Compound  Theory  BE [eV]  Memory window (MW) [V]  Base-10 logarithm of the retention time t_ret in s  log₁₀ of the erasing time in s
threefold vacancy in HfO2, 5 nm on 3.3 nm of SiO2  Ours   (r2SCAN, Freysoldt)  0.000  4.41  7.58  -0.332